Simulation summary

| crystal | symmetry | case | theory | remark | result |
|---|---|---|---|---|---|
| gas-phase dissociative electron attachment e⁻ + Mo(NCMe)2 → Mo(NCMe)⁻ + MeCN | - | NCMe: acetonitrile | CCSD(T)//ωB97X-D3(BJ) | not checked against measurements; a ground state's spin is unsure | thermochemical threshold at 0 K 1.12 eV |
| hydroxyl-terminated α-Al2O3(0001) at a bridging OH coverage of 15.3 nm⁻² | - | C atom (in a molecule with no bond to the surface; bonded to 2 H and 2 C; one of 2 alike) of intact adsorbed tricarbonyl(1,3-cyclohexadiene)ruthenium, coverage 0.73 per nm² | r2SCAN+rVV10 | - | smallest bonded C–H distance 1.09 Å; maximum C–H bond length 1.10 Å; shortest C–C bond 1.51 Å; longest C-C bond distance 1.54 Å; vertical offset Δz from the highest non-H atom of the pre-adsorption surface 5.4 Å |
| intermetallic Zr3Al | Pm-3m | random substitution of zirconium by aluminum, 5.8 per 100 lattice sites, or 8% of the Zr sites | DFT-PBEsol | - | shortest Al–Al distance 2.93 Å; minimum interatomic distance r_min for Al-Zr pairs 2.88 Å; shortest Zr–Zr distance 2.93 Å |
| N vacancy near the pseudomorphic Al0.25Ga0.75N/GaN(0001) interface | - | 1.6 Å into the GaN from interface 1, the Ga face, (0001), of GaN against Al0.25Ga0.75N, total charge +2, reaction: H in the N vacancy → the vacancy + H on a nearby anion | HISS + transition-state theory with a kT/h prefactor | one path at one site in one model; an end point may not be fully relaxed; not checked against measurements | log10 kf (kf in s⁻¹, ZPE-corrected) at 125 °C -20.3; log10 kf (kf in s⁻¹, ZPE-corrected) at 400 °C -6.5; log10 of the ZPE-corrected reverse rate constant in s⁻¹ at 125 °C 1.2; log10 of the ZPE-corrected reverse rate constant in s⁻¹ at 400 °C 6.2 |
| transition state of the gas-phase protolysis MoO2(acac)2 + HN(CH3)2 → MoO2(N(CH3)2)(acac) + Hacac | - | singlet path; Hacac: acetylacetone (enol), acac: acetylacetonate | ωB97X-D3(BJ) | - | incipient H–O bond distance 1.03 Å; MBO of the forming H–O bond 0.80 |
| amorphous Ga2O3 | - | O atom (bonded to 3 Ga; 2.71 Å from the defect) at an O vacancy (charge 0; the missing O was bonded to 3 Ga; nearest metals Ga at 1.4 Å, Ga at 1.6 Å, Ga at 2.3 Å, Ga at 3.1 Å and Ga at 3.6 Å) | HSE06 on r2SCAN geometries | such values missed their lab check; a learned potential made the glass | ¹⁷O QCC (C_Q) 5.88 MHz |
| H in a subsurface interstitial site of stepped Ir(211) | - | the most weakly bound atom of an adsorbed layer of 15.1 H atoms/nm² (11 per cell), with the others left on the surface, most stable site up to 2.15 Å deep | RPBE on rescaled rev-vdW-DF2 geometries | the same calculation in rev-vdW-DF2 missed its lab check on pure metals | energy relative to the H adatom 1.24 eV |
| amorphous Ta2O5 with 4.7 OH per nm² | - | C atom (in C4H10Al; bonded to 3 H and C; C-C 1.53 Å) of the adsorbed product of the step O-H* + AlEt3 → O-AlEt2* + C2H6, coverage 0.79 per nm² | r2SCAN ΔSCF on r2SCAN+rVV10 geometries | its lab check passed, but had no case like this; one small patch, and a learned potential made the glass; the surface is metastable, as it has a lower form; the product may have lower forms | binding energy Eb of the carbon 1s level with respect to the vacuum level of the surface without adsorbates (calibrated to one measured line) 289.18 eV |
| wurtzite GaN | P63mc | In on Ga's site next to Li on Ga's site, charge 0, spin 1, about C1 symmetry, nucleus: In with 4 N at 2.09 to 2.12 Å, part of the defect, 3.81 Å from the atom with the most spin | hybrid DFT (HSE06) | the isotropic part lacks core polarization | ¹¹⁵In hyperfine A-tensor eigenvalue with the smallest absolute value -10.6 MHz; intermediate-magnitude principal value of the ¹¹⁵In hyperfine tensor -16.1 MHz; principal ¹¹⁵In hyperfine coupling constant of largest magnitude -16.4 MHz |
| monoclinic zirconium(IV) oxide | - | Au_Zr center, net spin 1 μB at charge 0 and 0 μB at charge -1 | hybrid DFT (HSE06) | one charge is never the lowest (negative U) | acceptor ionization energy (0/-) 1.11 eV; (0/-) acceptor level below the conduction band 4.18 eV |
| gaseous BH(NHMe)2 | - | name: bis(methylamino)borane | binary-encounter-Bethe (BEB) theory on Hartree-Fock orbitals with an ωB97M-V threshold | this method missed its lab check | peak electron-impact total ionization cross section (TICS) 12.4 Å² |
| amorphous mixed oxide of indium, gallium and zinc in the atomic proportions 2:3:1 | - | O atom (neighbours Ga at 1.95 Å (which has 5 O), In at 2.18 Å (6 O), In at 2.18 Å (6 O), In at 2.32 Å (5 O)), defect-free, quenched sample 4, 1 eV broadening, energy scale calibrated to ZnO's measured peak | r2SCAN with a full core hole | not checked against measurements; a learned potential made the glass | O K-edge σ_abs at peak 1 of 3 0.92 Mb; O K-edge absorption cross section at the 2nd of 3 peaks 0.94 Mb; oxygen K-edge X-ray absorption cross section at peak 3 of 3 0.35 Mb |
| gas-phase ligand-exchange reaction WBr5 + SiH2Cl2 → WBr4Cl + SiH2BrCl | - | - | ωB97X-D3(BJ) | - | S(TS) − S(separated reactants) at 298 K and 1 bar on the doublet spin surface -188.2 J/(mol K); zero-point energy correction to the activation enthalpy from separated reactants (doublet pathway) 2.9 kJ/mol |
| LaCl3(10-10) | - | reaction LaBr2* + Cl* → La vacancy + LaClBr2(g) at a top La atom (originally bonded to 8 Cl), 1.96 nm² cell | HSE06-D3(BJ)//r2SCAN+rVV10 | not checked against measurements | desorption energy of the etching product 5.24 eV |
| hexagonal germanium(IV) oxide | - | Rh_Ge center | DFT (r2SCAN) | this charge state isn't settled | Q_Bader(Rh), q = +3 2.04 e; Q_Bader(Rh), q = -1 1.36 e |
| perovskite modification of LaLuO3 | - | (111) film at -2% biaxial strain, space group P21/c, pseudocubic axes a ≤ b ≤ c, single domain at 0 K and fixed strain | DFT-PBEsol | not checked against measurements | mean static relative permittivity 29.1; static dielectric constant εs normal to the film plane 30.4; static εr (E ∥ a) 33.2; εb(0) 27.1; static permittivity parallel to the c axis 27.1 |